{"formula": "the reaction Al(N(CH3)2)2I* → Al(N(CH3)2)2* + I* on Al-terminated γ-TiAl(110)", "xc": "harmonic transition-state theory on optB88-vdW//rev-vdW-DF2", "remark": "the same calculation in rev-vdW-DF2 missed its lab check on barriers", "lg(k_fwd/s⁻¹) at 200 °C": 10.0, "lg(k_fwd/s⁻¹) at 300 °C": 10.5, "lg(k_fwd/s⁻¹) at 400 °C": 10.8, "log10 of the backward rate constant in site⁻¹ s⁻¹ at 300 °C and unit coverages": 11.1, "log10 of the reactive sticking probability at 300 °C": 0.0}
{"formula": "fragmentation of adsorbed SiClCH3 into CH3 and SiCl adspecies on Si-terminated NiSi2(111)", "xc": "harmonic transition-state theory on rev-vdW-DF2", "remark": "this method missed its lab check on barriers", "lg(k_fwd/s⁻¹) at 200 °C": -1.1, "lg(k_fwd/s⁻¹) at 300 °C": 1.3, "lg(k_fwd/s⁻¹) at 400 °C": 2.9, "log10 of the backward rate constant in site⁻¹ s⁻¹ at 300 °C and unit coverages": -0.2}
{"formula": "the reaction CH2C(O)O* + O* → CHC(O)O* + OH* on Ir(211)", "xc": "harmonic transition-state theory on optB88-vdW//rev-vdW-DF2", "remark": "the same calculation in rev-vdW-DF2 missed its lab check on barriers", "log10 of the forward rate coefficient in s⁻¹ per surface site at 200 °C, for unit coverages of the reactants": -4.9, "log10 of the forward rate coefficient in s⁻¹ per surface site at 300 °C, for unit coverages of the reactants": -1.8, "log10 of the forward rate coefficient in s⁻¹ per surface site at 400 °C, for unit coverages of the reactants": 0.4, "log10 of the backward rate constant in site⁻¹ s⁻¹ at 300 °C and unit coverages": 0.0}
{"formula": "HCOOH(a) → HCOO(a) + H(a) on the Mo(321) facet", "xc": "harmonic transition-state theory on r2SCAN+rVV10//rev-vdW-DF2", "remark": "the same calculation in rev-vdW-DF2 missed its lab check on barriers", "lg(k_fwd/s⁻¹) at 200 °C": 7.9, "lg(k_fwd/s⁻¹) at 300 °C": 8.7, "lg(k_fwd/s⁻¹) at 400 °C": 9.3, "log10 of the backward rate constant in site⁻¹ s⁻¹ at 300 °C and unit coverages": -5.4, "log10 of the reactive sticking probability at 300 °C": 0.0}
{"formula": "the reaction CH3CH2OH* → CH3CHOH* + H* on Rh(111) precovered with 9.9 CO per nm²", "case": "1.01 nm² cell", "xc": "harmonic transition-state theory on rev-vdW-DF2", "remark": "this method missed its lab check on clean surfaces' barriers; the barrier may be too high, as the path starts above the reactants' lowest state; the barrier may be too low, as DFT didn't follow the whole path", "lg(k_fwd/s⁻¹) at 200 °C": 7.5, "lg(k_fwd/s⁻¹) at 300 °C": 8.4, "lg(k_fwd/s⁻¹) at 400 °C": 9.0}
{"formula": "reaction Ti(Cp)* + H* → Ti* + CpH* on Si-terminated C49-TiSi2(021) (axes a < c < b)", "xc": "harmonic transition-state theory on rev-vdW-DF2", "remark": "this method missed its lab check on barriers; only an estimate, as no saddle converged", "log10 of the forward rate coefficient in s⁻¹ per surface site at 200 °C, for unit coverages of the reactants": -16.2, "log10 of the forward rate coefficient in s⁻¹ per surface site at 300 °C, for unit coverages of the reactants": -11.0, "log10 of the forward rate coefficient in s⁻¹ per surface site at 400 °C, for unit coverages of the reactants": -7.3, "log10 of the backward rate constant in site⁻¹ s⁻¹ at 300 °C and unit coverages": 7.8}
{"formula": "CH3CH2CH2N(CH3)CH3_ads → CH3CHCH2N(CH3)CH3_ads + H_ads on aluminum-terminated theta-phase CuAl2(001)", "xc": "harmonic transition-state theory on rev-vdW-DF2", "remark": "this method missed its lab check on barriers", "lg(k_fwd/s⁻¹) at 200 °C": 0.5, "lg(k_fwd/s⁻¹) at 300 °C": 2.6, "lg(k_fwd/s⁻¹) at 400 °C": 4.0, "log10 of the backward rate constant in site⁻¹ s⁻¹ at 300 °C and unit coverages": 1.9, "log10 of the reactive sticking probability at 300 °C": -6.7}
{"formula": "CuO(acac)* dissociation to Cu(acac)* + O* on the (111) surface of copper", "case": "acac: acetylacetonate", "xc": "harmonic transition-state theory on RPBE//rev-vdW-DF2", "remark": "the saddle has no imaginary mode on a rigid slab", "lg(k_fwd/s⁻¹) at 200 °C": 11.8, "lg(k_fwd/s⁻¹) at 300 °C": 12.1, "lg(k_fwd/s⁻¹) at 400 °C": 12.2, "log10 of the backward rate constant in site⁻¹ s⁻¹ at 300 °C and unit coverages": 9.2}